First-principles data

We ran ωB97M-V/C-PCM//B3LYP-D4 on Si–O bond scission in aqueous Si(OSiH3)(OH)2-OSiH3, a molecular model of SiO2, by H2O with the aid of H3PO4 (3 extra explicit H2O, [etchant] = 1 M, associative pathway) (remark: this method missed its lab check) and found that its G(reactant complex) − G(separated reactants) at 25 °C is 26.0 kJ mol⁻¹, its ΔG‡(TS1) vs. separated reactants (Si–O formation + H transfer, 25 °C) is 73.9 kJ mol⁻¹, its ΔG(INT1, adduct) at 25 °C relative to separated reactants is 58.3 kJ mol⁻¹, its ΔG of the second intermediate vs. separated reactants (adduct, 25 °C) is 88.5 kJ mol⁻¹ and its Gibbs free energy of the product complex relative to the separated reactants at 25 °C is 33.9 kJ mol⁻¹.